We ran RPBE-D3//r2SCAN+rVV10 on SiH4 on bare alpha-Al2O3(0001) (coverage 0.73 per nm², reacted: split into SiH3 (on Al and O) and H (on Al), 1 Si-H bond opened) (remark: not checked against measurements; other products may be lower) and found that its reactive adsorption energy relative to the gas-phase molecule (negative = exothermic) is -0.95 eV.

When an unsupported (111) nanosheet comprising 4 cationic layers of m-ZrO2 (P21/c) (bare) is calculated with one-shot HSE06 on r2SCAN+rVV10 orbitals and geometries (remark: not checked against measurements; the k-mesh can miss a band edge), the electron affinity E_vac − EC (bulk EC, avg. of both faces) is 2.65 eV.

We ran r2SCAN+rVV10 on the reaction Si-H + H2S → Si-SH + H2 of one molecule with one Si-H bond in hydrogenated silicon nitride glass (SiN:H, H atomic fraction 20%) represented by Si44N62H26 (at one 1.48 Å bond picked for a low product, with the attacked Si bonded to 1 H and 3 N, and the leaving H to 1 Si) (remark: this method missed its lab check on reaction energies; the glass is a bond-switching model) and found that its reaction energy (relative to the gas-phase molecule and pristine glass, by-product in the gas phase, negative if exothermic) is -0.95 eV.

When aqueous-phase [Hf(C2H5O7P2)(OH)(H2O)3] (pentagonal bipyramidal, singlet, ligand bound by 3 phosphoryl O, protonated at alcohol O and phosphoryl O; ligand, in any protonation state: 1-hydroxyethane-1,1-diphosphonate) is calculated with B3LYP-D4/C-PCM with no outer waters, the shortest bond length from Hf to the ligand's phosphoryl O is 2.160 Å, the longest bond length from Hf to the ligand's phosphoryl O is 2.188 Å, the length of the Hf–O(H) bond is 1.942 Å, the r_min(Hf–O_water) is 2.256 Å and the largest Hf–Ow bond distance is 2.283 Å.

We ran r²SCAN on complex of one W atom on an Al site and one Al vacancy in Al5W [P6322] (remark: this method missed its lab check on diffusion in compounds) and found that its effective energy of formation of the defect at 300 °C, stoichiometric crystal is 3.01 eV.

When the reaction N-H* + N-SiH2Cl* → (N)2SiH2* + HCl (later ligand exchange; following N-H* + SiH2Cl2 → N-SiH2Cl* + HCl; the grafted Si is bonded to one NH of the surface) on β-Si3N4(0001) surface with 6.0 NH2/nm² and 6.0 NH/nm² (1.50 nm² cell) is calculated with transition-state theory on HSE06-D3(BJ)//r2SCAN+rVV10 (remark: r2SCAN+rVV10 missed its lab check on barriers; may be largely strain; the products lie above the transition state), the log10 k (k in s⁻¹) at 100 °C is -12.2, the log10 k (k in s⁻¹) at 200 °C is -7.1, the log10 k (k in s⁻¹) at 300 °C is -3.8 and the log10 k (k in s⁻¹) at 400 °C is -1.5.

When the gas-phase dissociative electron attachment e⁻ + GeCl2(NMe2) → GeCl2 + NMe2⁻ is calculated with B2GP-PLYP-D3(BJ)//ωB97X-D3(BJ) (remark: not checked against measurements), the minimum energy thermochemically required for the reaction at 0 K is 0.85 eV.

When a shorted capacitor of wurtzite Al0.67Sc0.33N (0001) between Al(111) electrodes (8 cation planes thick, ordered alloy with zigzag chains of the rarer cation, fcc Al strained to fit the film, abrupt single-domain model, with 1/3 H added for each outermost cation at its top interface, polarized toward the top interface) is calculated with r2SCAN+rVV10 (remark: the same calculation in HSE06 missed its lab check; an electrode reconstructed), the conduction-band offset from the electrode Fermi level (P away from the interface) is 0.84 eV, the electron barrier height for polarization directed toward the interface is 0.91 eV, the hole barrier Φh at the interface with negative bound polarization charge is 2.44 eV and the p-type Schottky barrier with polarisation pointing towards the interface is 2.37 eV.

We ran rev-vdW-DF2 on an ordered monolayer of the phosphonic acid C10H6F17O3P (R-PO(OH)2 → RPO3* + H2, R = 1H,1H,2H,2H-perfluorodecyl) on clean copper (100) surface (2.25 molecules per nm², 1 per cell) (remark: not checked against measurements) and found that its grafting energy per molecule from the vapour onto the ungrafted surface (favourable when negative) is -1.85 eV, its SAM formation energy per area vs the unfunctionalized surface and gas-phase precursor (favorable when negative) is -4.2 eV/nm² and its work function of the bare surface is 4.81 eV.

When a free-standing (0001) film of 3 cation layers cut from wurtzite (P63mc) AlN (2×2 cell, with 3 × (F⁻ added on the positive face and H⁺ added on the negative face) per 33 Å² cell) is calculated with r2SCAN on r2SCAN+rVV10 geometries (remark: not checked against measurements; rough, as the bare film leaves this phase), the formation energy per pair of surface charges from the clean film and HF (negative when energetically favoured) is -2.781 eV.

When the reaction B2* → 2 B* on Si-terminated tetragonal MoSi2(112) is calculated with r2SCAN+rVV10//rev-vdW-DF2 (remark: the same calculation in rev-vdW-DF2 missed its lab check; the surface itself rearranges; the barrier may be far too high, as the path may not begin at the reactant's lowest pose; only an estimate, as no saddle converged), the intrinsic activation energy of the surface step, from the adsorbed reactant is 1.14 eV.

When tungsten [Im-3m] (in compression along [100], other stresses relaxed) is calculated with r²SCAN, the lateral strain normal to both the load axis and [010] at 10.9% axial compression is 4.0 %, the lateral strain normal to both the load axis and [010] at 12% axial compression is 4.8 % and the lateral strain normal to both the load axis and [010] at 14% axial compression is 7.1 %.

When the electron-induced loss of a singly charged chlorine cation from gas-phase SiCl3(NiPr2) leaving neutral SiCl2(NiPr2) and 2 free electrons is calculated with B2GP-PLYP-D3(BJ)//ωB97X-D3(BJ) (remark: not checked against measurements), the minimum energy thermochemically required for the reaction at 0 K is 17.58 eV.

We ran DD-r2SCAN on the lithium-gallium pair (Li_Zn–Ga_Zn) in IGZO [P2/m] (with its cations ordered, in its lowest form at each charge) (remark: not checked against measurements) and found that its ε(+1/0) − Ev is 0.87 eV, its rate of change with pressure of ET − EV for the (+1/0) level is -25 meV/GPa and its pressure derivative of the (+1/0) level depth below the conduction-band minimum is 48 meV/GPa.

We ran r2SCAN-D4//ωB97X-D3(BJ) on gaseous C2F3Br (name: bromotrifluoroethylene) (remark: not checked against measurements) and found that its AEA is 0.81 eV and its anion vertical electron detachment energy (VEDE) is 2.94 eV.

We ran r2SCAN+rVV10 on the ligand transfer O* + SF4 → O-SF3* + F*, which hands F to a top Mo atom (originally bonded to 6 O) on bare alpha-MoO3(010) (1.29 nm² cell) (remark: not checked against measurements; a lower path may exist; the slab may be too thin) and found that its barrier height measured from the adsorbed state is 0.69 eV, its ETS − E_separated reactants is 0.31 eV, its energy barrier for the back reaction is 0.08 eV and its maximum energy climb along the reaction path, from any state to a later one is 0.69 eV.

When the Mo_Al-N_i pair in aluminum [Fm-3m] (108-site supercell) is calculated with RPBE on rescaled r2SCAN geometries (remark: not checked against measurements; takes r2SCAN's k-mesh correction, which is too large for this functional; the interaction reaches far, so further shells and periodic images may matter; may not be converged with the k-mesh), the binding energy of the lowest-energy configuration found (positive = attractive) is 0.153 eV.

When the gas-phase reaction Cu(hfac)2(thf) → Cu(hfac)2 + THF (hfac: hexafluoroacetylacetonato, thf: tetrahydrofuran) is calculated with a collision-limit estimate on r2SCAN-D4//PBE0-D3(BJ) (remark: not checked against measurements), the upper-bound log10 k(p→∞) at 200 °C, with k in s⁻¹ is 12.2.

We ran HSE06 on r2SCAN+rVV10 geometries on Gd-doped wurtzite GaN with Gd on 8.33% of cation sites ((0001) film at +1% biaxial strain, one quasi-random Ga44Gd4N48 cell, uniform polarization reversal through the layered hexagonal structure) (remark: not checked against measurements) and found that its energy barrier for polarization reversal is 470.0 meV per formula unit.

We ran RPBE + dilute-defect thermodynamics on an aluminum vacancy (V_Al) in Al3Ni [Pnma] (site of multiplicity 8 and symmetry 1) (remark: the same calculation in r2SCAN missed its lab check on diffusion in compounds) and found that its effective defect formation energy E_f,eff from the local Arrhenius slope of concentration at 300 °C, stoichiometric compound is 1.41 eV, its Arrhenius formation energy at 300 °C in Al-rich material (0.2 at.% excess Al) is 1.73 eV and its Arrhenius formation energy at 300 °C in Ni-rich material (0.2 at.% excess Ni) is 1.17 eV.

We ran r2SCAN on r2SCAN+rVV10 geometries on a surface Ru atom (bonded to 2 H and 9 Ru; level with the adsorbate-free surface's top heavy atom) beside reacted SiH3(NEt2) (split into C4H10NSi (on Ru) and 3 × H (on Ru)) on bare Ru(0001) surface (coverage 0.99 per nm²) (remark: other products may be lower) and found that its ground-state q_Bader(Ru) is 0.08 e and its Ru Bader charge (core-hole state, incl. hole charge) is -0.21 e.

When O vacancy with 2 added F atoms near the amorphous HfO2/amorphous InGa3Zn2O8 interface (2.0 Å into the amorphous HfO2 from interface 1) is calculated with HISS (remark: one site in one model; shallow levels aren't counted; includes a wider rearrangement of the stack), the stable defect charge at EF − EV = 0, with EV that of a-InGa3Zn2O8 is 2 e and the thermodynamically stable charge state for EF at the a-InGa3Zn2O8 CBM is 0.00 e.

When one Ga adatom on free-standing monolayer 1H-MoS2 with a 21.8° pentagon-heptagon tilt boundary containing Mo-Mo bonds is calculated with HSE06+rVV10 on r2SCAN+rVV10 geometries (remark: the same calculation in r2SCAN+rVV10 missed its lab check), the maximum binding energy over all sites, relative to the free atom (positive = bound) is 3.10 eV, the transition-state energy relative to the isolated atom, for passage through the sheet is -2.77 eV, the most favorable site energy, adatom on the perfect sheet as reference is -1.60 eV and the ETS for penetration vs. adatom on the pristine sheet is -1.26 eV.

When Er-doped wurtzite GaN with Er on 16.7% of cation sites (stress-free, one quasi-random Ga40Er8N48 cell, uniform polarization reversal through the layered hexagonal structure) is calculated with r2SCAN+rVV10 (remark: this method missed its lab check; real films switch at far lower fields), the intrinsic coercive field from the maximum slope of the switching path, forward is 30.8 MV/cm and the Ec (intrinsic, max. path slope, backward) is 30.8 MV/cm.